DFT results

According to r2SCAN+rVV10, CaHCl2 in C2/m, #12 has an average electron effective mass of 1.30 mₑ.
According to DFT-r2SCAN, Ba3Rh4In4 in I-43m has a mean atoms-in-molecules (AIM) charge on Ba of 1.18 e, a mean atoms-in-molecules (AIM) charge on Rh of -0.81 e and a mean atoms-in-molecules (AIM) charge on In of -0.07 e.